PET-OMat-S (machine-learned potential) run on La3Si2C2 [I4/mmm], (100)-oriented surface, 3.8 Å thick film finished: surface energy γ = 0.82 J/m²
hybrid DFT (HSE06) run on In5GaP4As2 [P-4m2], Ge replacing P (next to 4 In), 1/8 substitution finished: calculated maximum bandgap in the neighbourhood of the Fermi energy = 0.646 eV, calculated E_LUMO − E_HOMO = 0.000 eV